With r²SCAN molecular dynamics, we obtain for a recoiling Sb atom in GaSb (space group F-43m) (bonded to 4 Ga, 144-atom cell at 0 K, kicked about 3° off [-1-1-1], 3° from pointing at a bonded neighbour, on a line that passes 0.1 Å from the Ga atom 2.6 Å ahead, one trajectory after a recoil of 8.29 eV) a primary knock-on atom (PKA) kinetic energy Ek at a simulation time of 78.62 fs of 0.17 eV, a primary knock-on atom (PKA) kinetic energy Ek at a simulation time of 116.84 fs of 0.12 eV, a primary knock-on atom (PKA) kinetic energy Ek at a simulation time of 172.91 fs of 0.00 eV, a primary knock-on atom (PKA) kinetic energy Ek at a simulation time of 255.41 fs of 0.09 eV, a primary knock-on atom (PKA) kinetic energy Ek at a simulation time of 382.91 fs of 0.09 eV and a primary knock-on atom (PKA) kinetic energy Ek at a simulation time of 577.91 fs of 0.01 eV.